Task: estimate the HSE06 result for Sn_Hf in monoclinic HfO₂ (charge -1, spin 1/2, about C1 symmetry, nucleus: Hf with 7 O at 2.06 to 2.23 Å, 4.0 Å from the atom with the most spin, mean of 2 alike) (remark: this charge is never the stable one; the isotropic part lacks core polarization).
Answer: isotropic ¹⁷⁷Hf hyperfine coupling a 6.98 MHz and axial ¹⁷⁷Hf hyperfine coupling b (A∥ = a + 2b) 0.75 MHz